When the reaction MoO2Cl2 → MoO2Cl* + Cl* at a full inhibitor layer of acetylacetone (enol) (bound by Hacac + OH* → C5H7O2* + H2O; 3.3 per nm²) on amorphous HfO2 with 6.7 OH per nm² (1.19 nm² cell) is calculated with optB88-vdW//r2SCAN+rVV10 (remark: not checked against measurements; from a constrained structure, not a true saddle; one patch of a glass that a learned potential made; the top may be a constrained point on the way into the layer), the transition-state energy (relative to the separated reactants) is 0.20 eV and the shift of the transition-state energy by the inhibitor (inhibited less uninhibited surface, each at its best site) is 1.72 eV.

When the reaction Ru(tmm)(CO)3 → Ru(tmm)(CO)2* + CO* (Ru(tmm)(CO)3 = tricarbonyl(trimethylenemethane)ruthenium) at a full inhibitor layer of pyridine (bound by pyridine → C5H4N* + ½ H2; 4.7 per nm²), less one molecule per cell, on clean (111) facet of Cu (1.48 nm² cell) is calculated with optB88-vdW//r2SCAN+rVV10 (remark: not checked against measurements; an unconfirmed saddle; the inhibitors move aside, over an unknown barrier), the transition-state energy (relative to the separated reactants) is 1.44 eV, the activation barrier (from the adsorbed state) is 2.19 eV and the shift of the transition-state energy by the inhibitor (inhibited less uninhibited surface, each at its best site) is 1.48 eV.

We ran r2SCAN+rVV10 on the reaction N-H* + Ru(EtCp)(dmpd) → N-Ru(EtCp)* + Hdmpd (Ru(EtCp)(dmpd) = (2,4-dimethylpentadienyl)(ethylcyclopentadienyl)ruthenium) at a full inhibitor layer of acetic acid (bound by AcOH + NH2* → C2H3O2* + NH3; 4.3 per nm²) on amorphous Si3N4 with 4.3 NH2 and 4.3 NH per nm² (1.16 nm² cell) (remark: not checked against measurements; from a constrained structure, not a true saddle; its edge-sharing tetrahedra may be unusually reactive; one patch of a glass that a learned potential made; the slab has a lower form) and found that its transition-state energy (relative to the separated reactants) is 1.97 eV, its activation barrier (from the adsorbed state) is 2.93 eV and its shift of the transition-state energy by the inhibitor (inhibited less uninhibited surface, each at its best site) is 1.66 eV.

We ran r2SCAN+rVV10 on the reaction Ru(tmm)(CO)3 → C7H5O3Ru* + H* (by C-H scission; Ru(tmm)(CO)3 = tricarbonyl(trimethylenemethane)ruthenium) at a full inhibitor layer of pivalic acid (bound by tBuCOOH → C5H9O2* + ½ H2; 3.8 per nm²) on clean (0001) facet of Ru (1.57 nm² cell) (remark: not checked against measurements; the inhibitors move aside, over an unknown barrier; the top may be a constrained point on the way into the layer) and found that its transition-state energy (relative to the separated reactants) is 1.00 eV and its shift of the transition-state energy by the inhibitor (inhibited less uninhibited surface, each at its best site) is 4.63 eV.

We ran optB88-vdW//r2SCAN+rVV10 on the reaction MoCl5 → MoCl4* + Cl* at a full inhibitor layer of trimethoxy(phenyl)silane (bound by SiPh(OMe)3 → SiC8H11O2* + CH3O*; 1.1 per nm²), less one molecule per cell, on bare TiN(100) (1.78 nm² cell) (remark: not checked against measurements) and found that its transition-state energy (relative to the separated reactants) is -5.74 eV, its activation barrier (from the adsorbed state) is 0.74 eV, its shift of the transition-state energy by the inhibitor (inhibited less uninhibited surface, each at its best site) is -0.68 eV and its reaction energy (from the separated reactants to the adsorbed products) is -6.75 eV.

When the reaction MoCp2H2 → MoH(C5H5)2* + H* (MoCp2H2 = bis(cyclopentadienyl)dihydridomolybdenum) at a full inhibitor layer of butanethiol (bound by BuSH → C4H9* + S* + ½ H2; 2.7 per nm²) on clean (110) facet of W (1.48 nm² cell) is calculated with optB88-vdW//r2SCAN+rVV10 (remark: not checked against measurements; a spectator ligand has slipped on or left its metal; an unconfirmed saddle; the inhibitors move aside, over an unknown barrier; the top may be a constrained point on the way into the layer), the transition-state energy (relative to the separated reactants) is -0.20 eV, the activation barrier (from the adsorbed state) is 0.67 eV and the shift of the transition-state energy by the inhibitor (inhibited less uninhibited surface, each at its best site) is 4.06 eV.

We ran optB88-vdW//r2SCAN+rVV10 on the reaction O-H* + MoO2Cl2 → O-MoO2Cl* + HCl at a full inhibitor layer of acetylacetone (enol) (bound by Hacac + OH* → C5H7O2* + H2O; 3.6 per nm²) on amorphous Al2O3 with 7.2 OH per 100 Å² of surface (1.11 nm² cell) (remark: not checked against measurements; one patch of a glass that a learned potential made; the slab has a lower form) and found that its transition-state energy (relative to the separated reactants) is 0.69 eV, its activation barrier (from the adsorbed state) is 1.22 eV, its reaction energy (from the separated reactants to the adsorbed products) is 0.46 eV and its reaction energy (from the separated reactants to the separated products) is 0.83 eV.

We ran PBE0-D3(BJ) on r2SCAN+rVV10 geometries on the reaction P=O + H2O → P(OH)-OH of one molecule with one P=O bond in phosphosilicate glass with one P to eight Si (modelled as Si32P4O74) (at one 1.45 Å bond picked as typical, with the attacked P bonded to O at 1.45, O at 1.57, O at 1.57 and O at 1.58 Å, and the double bond's O to 1 P) (remark: barely checked against measurements; the glass is a bond-switching model; probably about 0.2 eV too low, to judge by coupled cluster on molecules) and found that its transition-state energy (relative to the free gas and the empty glass) is 1.23 eV and its activation barrier (from the molecule's lowest state beside the bond) is 1.63 eV.